Calculated properties

Sn substituting for Ga in RuPdGaAl [F-43m] (1 in 8) was studied in HISS, where its D(E) averaged from about 0.4 eV below to about 0.4 eV above E_F equals 0.312 states/eV per atom. Within r²SCAN+SOC, orthorhombic In4PAs3 [Pmn21, No. 31] is found to have a calculated electronic band gap of 0.2 eV. A neutral Rh vacancy in Y6RhZn [C2/m] (32-atom cell) was studied in PBEsol, where its D(E) averaged from about 0.4 eV below to about 0.4 eV above E_F equals 1.272 states/eV per atom. Within HSE06, Pd5Au2Cu [I4/mmm] is found to have a D(E) averaged from about 0.4 eV below to about 0.4 eV above E_F of 0.559 states/eV per atom.